First-principles data

With the study of a defect in HSE06 (with r²SCAN+rVV10's lattice and size correction), we obtain for a chlorine-site vacancy (V_Cl) in Cl₂HgSSn [Cmcm] a donor level below the CBM (HSE06) of 0.92 eV, a HSE06 defect acceptor level above the VBM of 1.57 eV and a HSE06 energy separation between the deepest anion vacancy level and the nearer band edge of 0.92 eV.

With the study of a defect in HSE06 (with r²SCAN+rVV10's lattice and size correction), we obtain for an interstitial hydrogen atom (Hᵢ) in AlAs₄K₄Nb [I222] a donor level below the CBM (HSE06) of 0.57 eV, a HSE06 defect acceptor level above the VBM of 0.79 eV, a HSE06 ionization energy of the deepest defect level, measured from the nearer band edge of 0.57 eV and a H⁺ interstitial formation energy at the valence band edge with respect to gas-phase H₂ (HSE06 hybrid functional) of 0.89 eV.

With the study of a defect in HSE06 (with r²SCAN+rVV10's lattice and size correction), we obtain for I vacancy in YCuI4 [P4/nbm] a donor level below the CBM (HSE06) of 0.31 eV, a HSE06 defect acceptor level above the VBM of 2.64 eV and a depth of the deepest I vacancy level from the nearest band edge (HSE06) of 0.31 eV.

Calculations on a substitutional nitrogen impurity at the sulfur site (N_S) in π-GeS with the study of a defect in HSE06 (with r²SCAN+rVV10's lattice and size correction) yield a donor level below the CBM (HSE06) of 1.50 eV, a HSE06 defect acceptor level above the VBM of 0.55 eV and a HSE06 ionization energy of the deepest defect level, measured from the nearer band edge of 0.55 eV.

With the study of a defect in HSE06 (with r²SCAN's lattice and size correction), we obtain for interstitial H in KB5C [P4/nmm] a donor level below the CBM (HSE06) of 0.19 eV, a HSE06 defect acceptor level above the VBM of 1.51 eV, a HSE06 ionization energy of the deepest defect level, measured from the nearer band edge of 0.19 eV and a H⁺ interstitial formation energy at the valence band edge with respect to gas-phase H₂ (HSE06 hybrid functional) of 1.46 eV.

Calculations on an interstitial hydrogen atom (Hᵢ) in Ga₂GeLi₂O₈Ti [R3] with the study of a defect in HSE06 (with r²SCAN's lattice and size correction) yield a donor level below the CBM (HSE06) of 1.07 eV, a HSE06 defect acceptor level above the VBM of 4.60 eV, a HSE06 ionization energy of the deepest defect level, measured from the nearer band edge of 1.07 eV and a H⁺ interstitial formation energy at the valence band edge with respect to gas-phase H₂ (HSE06 hybrid functional) of -2.53 eV.

Calculations on a substitutional calcium impurity at the lithium site (Ca_Li) in DyF₂LiO [Cmcm] with the study of a defect in HSE06 (with r²SCAN's lattice and size correction) (remark: 4f levels left out) yield a donor level below the CBM (HSE06) of 1.33 eV, a HSE06 defect acceptor level above the VBM of 6.03 eV and a HSE06 ionization energy of the deepest defect level, measured from the nearer band edge of 1.33 eV.

With the study of a defect in HSE06 (with r²SCAN+rVV10's lattice and size correction), we obtain for an oxygen-site vacancy (V_O) in Ca₃CdO₄ [P3̄m1] a donor level below the CBM (HSE06) of 0.37 eV and a HSE06 energy separation between the deepest anion vacancy level and the nearer band edge of 0.58 eV.